According to DFT-r2SCAN, CdTe [F-43m] (under uniaxial compression along [100], all other stress components relaxed) has a transverse strain perpendicular to the loading direction and to [010] at 0.8% compressive strain of 0.3 %, a transverse strain perpendicular to the loading direction and to [010] at 2% compressive strain of 0.8 %, a transverse strain perpendicular to the loading direction and to [010] at 4% compressive strain of 1.7 %, a transverse strain perpendicular to the loading direction and to [010] at 6% compressive strain of 2.5 %, a transverse strain perpendicular to the loading direction and to [010] at 8% compressive strain of 3.4 % and a transverse strain perpendicular to the loading direction and to [010] at 10% compressive strain of 4.2 %. According to DFT-r2SCAN, an ordered alloy formed by replacing 1 out of every 16 W atoms with Se in W [Im-3m] (charge-neutral W15Se cell with Pm-3m symmetry, uniaxial tensile loading along [100], all other stress components relaxed to zero) has a transverse strain perpendicular to the loading direction and to [010] at 15% tensile strain of -4.7 %, a transverse strain perpendicular to the loading direction and to [010] at 16.2% tensile strain of -5.2 % and a transverse strain perpendicular to the loading direction and to [010] at 17.5% tensile strain of -5.7 %. According to DFT-r2SCAN, VC [Fm-3m] (in tension along [111], other stresses relaxed) (remark: run without spin, though a magnetic state lies lower at the highest stress; past the first instability in r2SCAN) has a lateral strain ε_lat parallel to [1-10] at 10% axial extension of -1.9 %, a lateral strain ε_lat parallel to [1-10] at 12.5% axial extension of -2.3 %, a lateral strain ε_lat parallel to [1-10] at 15% axial extension of -2.7 %, a lateral strain ε_lat parallel to [1-10] at 17.5% axial extension of -3.2 %, a lateral strain ε_lat parallel to [1-10] at 20% axial extension of -3.7 % and a lateral strain ε_lat parallel to [1-10] at 22.5% axial extension of -4.3 %. According to DFT-r2SCAN, Ru [Fm-3m] ([111] tensile test at a constant confining pressure of 4 GPa, other stresses relaxed, stress and strain measured from the hydrostatically compressed state) has a lateral strain ε_lat parallel to [1-10] at 1% axial extension of -0.2 % and a lateral strain ε_lat parallel to [1-10] at 2.5% axial extension of -0.4 %. According to DFT-r2SCAN, BeTe [F-43m] (in tension along [100], other stresses relaxed) has a transverse strain perpendicular to the loading direction and to [010] at 1% tensile strain of -0.3 %, a transverse strain perpendicular to the loading direction and to [010] at 2.5% tensile strain of -0.7 %, a transverse strain perpendicular to the loading direction and to [010] at 5% tensile strain of -1.2 %, a transverse strain perpendicular to the loading direction and to [010] at 7.5% tensile strain of -1.7 %, a transverse strain perpendicular to the loading direction and to [010] at 10% tensile strain of -2.1 % and a transverse strain perpendicular to the loading direction and to [010] at 12.5% tensile strain of -2.5 %. According to DFT-r2SCAN, Si3Ti5 [P63/mcm] (Mn5Si3 prototype, [10-10] tensile loading, all other stresses zero) (remark: past the first instability in r2SCAN) has a transverse strain perpendicular to the loading direction and to [-12-10] at 20% tensile strain of -2.4 %, a transverse strain perpendicular to the loading direction and to [-12-10] at 22.5% tensile strain of -2.8 %, a transverse strain perpendicular to the loading direction and to [-12-10] at 25% tensile strain of -3.2 %, a transverse strain perpendicular to the loading direction and to [-12-10] at 27.5% tensile strain of -3.6 % and a transverse strain perpendicular to the loading direction and to [-12-10] at 30% tensile strain of -5.1 %. At the DFT-r2SCAN level, an ordered alloy with Hf on 1 of 16 Mo sites in Mo [Im-3m] (neutral Mo15Hf cell of symmetry Pm-3m, in tension along [100], other stresses relaxed) shows a lateral strain ε_lat parallel to [010] at 13.4% axial extension of -3.5 %, a lateral strain ε_lat parallel to [010] at 15% axial extension of -4.1 % and a lateral strain ε_lat parallel to [010] at 17.5% axial extension of -4.9 %. According to DFT-r2SCAN, Ag [Fm-3m] (stretched along [211], otherwise unconstrained) (remark: past the first instability in r2SCAN) has a transverse strain perpendicular to the loading direction and to [01-1] at 10% tensile strain of -3.5 %, a transverse strain perpendicular to the loading direction and to [01-1] at 12.5% tensile strain of -4.6 %, a transverse strain perpendicular to the loading direction and to [01-1] at 15% tensile strain of -5.7 %, a transverse strain perpendicular to the loading direction and to [01-1] at 17.5% tensile strain of -6.9 % and a transverse strain perpendicular to the loading direction and to [01-1] at 20% tensile strain of -8.2 %.